DFT results

| Compound | Symmetry | Case | Functional | Remark | Result |
|---|---|---|---|---|---|
| beta-Ga2O3 | C2/m | Mg on Ga's site next to Sn on Ga's site, charge 0, on the Ga site with 6 O at 1.94 to 2.07 Å, atom: Sn with 6 O at 1.99 to 2.12 Å, part of the defect | r²SCAN ΔSCF | such values missed their lab check, which had only other elements | Sn 3d XPS chemical shift vs. Sn on the Ga site (q = +1) -0.46 eV; initial-state contribution to the Sn 3d core-level shift relative to substitutional Sn on the Ga site in charge state +1 -0.48 eV; final-state component of the Sn 3d CLS (vs. Sn_Ga with q = +1) 0.02 eV |
| cubic RuSi | No. 221 | C–vacancy complex (C_i–V_Ru) | RPBE | not checked against measurements | ΔE_f relative to the most stable C site (Ru-rich limit set by E_f = 0 for a native defect) 1.07 eV; ΔE_f relative to the most stable C site (Si-rich limit set by E_f = 0 for a native defect) 0.00 eV; E_f − E_f,min for C sites at mid-range chemical potentials 0.00 eV |
| lone Ru adatom at a step of Au(100) whose edge runs along a close-packed row | - | - | transition-state theory on PBEsol with r²SCAN+rVV10's prefactor | the same calculation in r2SCAN+rVV10 missed its lab check on barriers; the adatom is metastable, as it's lower once it enters or rearranges the surface | rate constant k(25 °C) per path for terrace hops 3.3e-10 s⁻¹; rate constant k(100 °C) per path for terrace hops 9.1e-06 s⁻¹; rate constant k(250 °C) per path for terrace hops 1.0 s⁻¹; rate constant k(400 °C) per path for terrace hops 670 s⁻¹ |
| bulk TiO2 | P42/mnm | etch reaction TiO2(s) + 4 Htfac(g) → Ti(tfac)4(g) + 2 H2O(g) (tfac = trifluoroacetylacetonate) | ωB97M-V//r²SCAN+rVV10 | only r2SCAN+rVV10 has a lab check's verdict | overall ΔE per removed atom 0.37 eV |